At the DFT (r2SCAN) level, Na2Cr2SnS6 [C2/m] shows an electric field gradient (EFG) V_zz at sodium nuclei of -0.41 ×10²¹ V/m², an asymmetry parameter η of the Na EFG tensor of 0.13, an unsigned quadrupole coupling constant (QCC) of Na of 1.04 MHz, a highest zero-field quadrupole resonance frequency of the Na nuclei of 0.523 MHz, an electric field gradient (EFG) V_zz at chromium nuclei of 0.41 ×10²¹ V/m² and an asymmetry parameter η of the Cr EFG tensor of 0.23.
According to DFT (r2SCAN), MnPd9Pt2 [P4/mmm] has an electric field gradient (EFG) V_zz at manganese nuclei of -0.20 ×10²¹ V/m², an asymmetry parameter η of the Mn EFG tensor of 0.00, an unsigned quadrupole coupling constant (QCC) of Mn of 1.63 MHz and a highest zero-field quadrupole resonance frequency of the Mn nuclei of 0.489 MHz.
At the DFT (r2SCAN) level, LaMg4Sn2 [P42/mnm, no. 136] shows an electric field gradient (EFG) V_zz at lanthanum nuclei of 2.74 ×10²¹ V/m², an asymmetry parameter η of the La EFG tensor of 0.20, an unsigned quadrupole coupling constant (QCC) of La of 13.7 MHz, a highest zero-field quadrupole resonance frequency of the La nuclei of 2.92 MHz, an electric field gradient (EFG) V_zz at magnesium nuclei of -0.32 ×10²¹ V/m² and an asymmetry parameter η of the Mg EFG tensor of 0.30.
According to DFT (r2SCAN), Na2LuMoO4(PO4) [Ibca, no. 73] has an electric field gradient (EFG) V_zz at phosphorus nuclei of 1.50 ×10²¹ V/m² and an asymmetry parameter η of the P EFG tensor of 0.26.
At the DFT (r2SCAN) level, Fe2NbGa [P4/mmm, no. 123] shows an electric field gradient (EFG) V_zz at gallium nuclei of 6.68 ×10²¹ V/m², an asymmetry parameter η of the Ga EFG tensor of 0.00, an unsigned quadrupole coupling constant (QCC) of Ga of 27.6 MHz and a highest zero-field quadrupole resonance frequency of the Ga nuclei of 13.8 MHz.
According to DFT (r2SCAN), Sc4GeC2As [P-6m2] has an electric field gradient (EFG) V_zz at germanium nuclei of -27.5 ×10²¹ V/m², an asymmetry parameter η of the Ge EFG tensor of 0.00, an unsigned quadrupole coupling constant (QCC) of Ge of 130 MHz, a highest zero-field quadrupole resonance frequency of the Ge nuclei of 21.7 MHz, an electric field gradient (EFG) V_zz at carbon nuclei of 0.29 ×10²¹ V/m² and an asymmetry parameter η of the C EFG tensor of 0.00.
At the r2SCAN+U+rVV10 level, MnCl2·H2O [Pnma, no. 62] shows an electric field gradient (EFG) V_zz at manganese nuclei of -2.28 ×10²¹ V/m², an asymmetry parameter η of the Mn EFG tensor of 0.45, an unsigned quadrupole coupling constant (QCC) of Mn of 18.2 MHz, a highest zero-field quadrupole resonance frequency of the Mn nuclei of 5.27 MHz, an electric field gradient (EFG) V_zz at oxygen nuclei of -16.0 ×10²¹ V/m² and an asymmetry parameter η of the O EFG tensor of 0.61.
At the r2SCAN+rVV10 level, Sr4AsCl5 [C2/m, no. 12] shows an electric field gradient (EFG) V_zz at arsenic nuclei of -2.18 ×10²¹ V/m², an asymmetry parameter η of the As EFG tensor of 0.80, an unsigned quadrupole coupling constant (QCC) of As of 16.4 MHz and a highest zero-field quadrupole resonance frequency of the As nuclei of 9.04 MHz.
According to r2SCAN+rVV10, Rb4Y3UTe8 [R-3m] has an electric field gradient (EFG) V_zz at yttrium nuclei of -0.41 ×10²¹ V/m² and an asymmetry parameter η of the Y EFG tensor of 0.97.
At the DFT (r2SCAN) level, LaAu3In4 [P4/mmm] shows an electric field gradient (EFG) V_zz at lanthanum nuclei of 10.8 ×10²¹ V/m², an asymmetry parameter η of the La EFG tensor of 0.00, an unsigned quadrupole coupling constant (QCC) of La of 53.9 MHz, a highest zero-field quadrupole resonance frequency of the La nuclei of 11.6 MHz, an electric field gradient (EFG) V_zz at indium nuclei of -2.40 ×10²¹ V/m² and an asymmetry parameter η of the In EFG tensor of 0.30.
According to DFT (r2SCAN), ScPtIn5 [P4/mmm, no. 123] has an electric field gradient (EFG) V_zz at scandium nuclei of -0.28 ×10²¹ V/m², an asymmetry parameter η of the Sc EFG tensor of 0.00, an unsigned quadrupole coupling constant (QCC) of Sc of 1.47 MHz and a highest zero-field quadrupole resonance frequency of the Sc nuclei of 0.314 MHz.
According to DFT (r2SCAN), Cs3ZnF6 [C2/m, no. 12] has an electric field gradient (EFG) V_zz at zinc nuclei of 0.21 ×10²¹ V/m², an asymmetry parameter η of the Zn EFG tensor of 0.26, an unsigned quadrupole coupling constant (QCC) of Zn of 0.625 MHz and a highest zero-field quadrupole resonance frequency of the Zn nuclei of 0.185 MHz.
At the r2SCAN+rVV10 level, C8HF7N2 [P32] shows an electric field gradient (EFG) V_zz at hydrogen nuclei of 2.58 ×10²¹ V/m², an asymmetry parameter η of the H EFG tensor of 0.22, an unsigned quadrupole coupling constant (QCC) of H of 0.179 MHz and a highest zero-field quadrupole resonance frequency of the H nuclei of 0.144 MHz.
According to r2SCAN+rVV10, Au2InAlSe4 [I-4, no. 82] has an electric field gradient (EFG) V_zz at indium nuclei of -1.94 ×10²¹ V/m², an asymmetry parameter η of the In EFG tensor of 0.00, an unsigned quadrupole coupling constant (QCC) of In of 36.2 MHz, a highest zero-field quadrupole resonance frequency of the In nuclei of 6.04 MHz, an electric field gradient (EFG) V_zz at aluminum nuclei of -0.02 ×10²¹ V/m² and an electric field gradient (EFG) V_zz at selenium nuclei of 8.13 ×10²¹ V/m².
According to r2SCAN+rVV10, SbSiTe3 [R-3, no. 148] has an electric field gradient (EFG) V_zz at antimony nuclei of 4.37 ×10²¹ V/m², an asymmetry parameter η of the Sb EFG tensor of 0.00, an unsigned quadrupole coupling constant (QCC) of Sb of 57.3 MHz, a highest zero-field quadrupole resonance frequency of the Sb nuclei of 17.2 MHz, an electric field gradient (EFG) V_zz at silicon nuclei of -2.79 ×10²¹ V/m² and an asymmetry parameter η of the Si EFG tensor of 0.00.
According to r2SCAN+rVV10, C4H6CdClN2O4P [P-1] has an electric field gradient (EFG) V_zz at cadmium nuclei of -4.02 ×10²¹ V/m², an asymmetry parameter η of the Cd EFG tensor of 0.30, an electric field gradient (EFG) V_zz at phosphorus nuclei of -2.49 ×10²¹ V/m², an asymmetry parameter η of the P EFG tensor of 0.70, an electric field gradient (EFG) V_zz at chlorine nuclei of -6.26 ×10²¹ V/m² and an asymmetry parameter η of the Cl EFG tensor of 0.88.
According to DFT (r2SCAN), La8Al2Si [C2/m] has an electric field gradient (EFG) V_zz at aluminum nuclei of -1.29 ×10²¹ V/m², an asymmetry parameter η of the Al EFG tensor of 0.28, an unsigned quadrupole coupling constant (QCC) of Al of 4.57 MHz, a highest zero-field quadrupole resonance frequency of the Al nuclei of 1.35 MHz, an electric field gradient (EFG) V_zz at silicon nuclei of 1.26 ×10²¹ V/m² and an asymmetry parameter η of the Si EFG tensor of 0.20.
At the r2SCAN+rVV10 level, Ga3Te3I [Pnma, no. 62] shows an electric field gradient (EFG) V_zz at iodine nuclei of 59.0 ×10²¹ V/m², an asymmetry parameter η of the I EFG tensor of 0.19, an unsigned quadrupole coupling constant (QCC) of I of 982 MHz and a highest zero-field quadrupole resonance frequency of the I nuclei of 293 MHz.
At the r2SCAN+U level, Cu3Fe2(SeO3)6 [P21/c] shows an electric field gradient (EFG) V_zz at iron nuclei of 2.19 ×10²¹ V/m² and an asymmetry parameter η of the Fe EFG tensor of 0.52.
At the r2SCAN+rVV10 level, Cd(OH)Cl [P63mc, no. 186] shows an electric field gradient (EFG) V_zz at hydrogen nuclei of 4.15 ×10²¹ V/m², an asymmetry parameter η of the H EFG tensor of 0.00, an unsigned quadrupole coupling constant (QCC) of H of 0.287 MHz, a highest zero-field quadrupole resonance frequency of the H nuclei of 0.215 MHz, an electric field gradient (EFG) V_zz at chlorine nuclei of 2.11 ×10²¹ V/m² and an asymmetry parameter η of the Cl EFG tensor of 0.00.
According to DFT (r2SCAN), BaYIn2 [P4/mmm, no. 123] has an electric field gradient (EFG) V_zz at indium nuclei of 0.32 ×10²¹ V/m², an asymmetry parameter η of the In EFG tensor of 0.00, an unsigned quadrupole coupling constant (QCC) of In of 5.99 MHz and a highest zero-field quadrupole resonance frequency of the In nuclei of 0.998 MHz.
At the r2SCAN+rVV10 level, CaSn2P2 [R-3m, no. 166] shows an electric field gradient (EFG) V_zz at calcium nuclei of 0.36 ×10²¹ V/m², an asymmetry parameter η of the Ca EFG tensor of 0.00, an unsigned quadrupole coupling constant (QCC) of Ca of 0.354 MHz, a highest zero-field quadrupole resonance frequency of the Ca nuclei of 0.076 MHz, an electric field gradient (EFG) V_zz at tin nuclei of -7.60 ×10²¹ V/m² and an asymmetry parameter η of the Sn EFG tensor of 0.00.
According to DFT (r2SCAN), Cu2PdGa [P4/mmm, no. 123] has an electric field gradient (EFG) V_zz at copper nuclei of -3.79 ×10²¹ V/m², an asymmetry parameter η of the Cu EFG tensor of 0.62, an unsigned quadrupole coupling constant (QCC) of Cu of 20.2 MHz, a highest zero-field quadrupole resonance frequency of the Cu nuclei of 10.7 MHz, an electric field gradient (EFG) V_zz at palladium nuclei of -6.56 ×10²¹ V/m² and an asymmetry parameter η of the Pd EFG tensor of 0.00.
At the r2SCAN+rVV10 level, SbAsP2 [Cm, no. 8] shows an electric field gradient (EFG) V_zz at antimony nuclei of -19.3 ×10²¹ V/m², an asymmetry parameter η of the Sb EFG tensor of 0.11, an unsigned quadrupole coupling constant (QCC) of Sb of 253 MHz, a highest zero-field quadrupole resonance frequency of the Sb nuclei of 75.7 MHz, an electric field gradient (EFG) V_zz at arsenic nuclei of -14.9 ×10²¹ V/m² and an asymmetry parameter η of the As EFG tensor of 0.31.